DFT results

## ScMn2B6 (space group Immm)
DFT (r2SCAN) results
average Bader charge of Sc: 1.66 e
average Bader charge of Mn: 0.73 e
average Bader charge of B: -0.52 e

## MgIr₂Zn₃ (space group Cmmm)
DFT (r2SCAN) results
average Bader charge of Mg: 1.59 e
average Bader charge of Ir: -1.12 e
average Bader charge of Zn: 0.21 e

## YRuRhSi₂ (space group I4̄m2)
DFT (r2SCAN) results
average Bader charge of Y: 1.79 e
average Bader charge of Ru: -1.11 e
average Bader charge of Rh: -1.19 e
average Bader charge of Si: 0.25 e

## Sc₂Pd₉Te (space group P4/mmm)
DFT (r2SCAN) results
average Bader charge of Sc: 1.67 e
average Bader charge of Pd: -0.41 e
average Bader charge of Te: 0.32 e